Simulation summary

compound  system  functional  remark  quadrupole coupling C_Q of ¹⁷O [MHz]
am-InGaZnO4  O atom (bonded to 1 In, 1 Ga and 2 Zn at 1.86 to 2.24 Å), pristine, quenched model 7  r²SCAN with semicore states  such values missed their lab check; a learned potential made the glass; the sign means little, as η is near 1  -1.14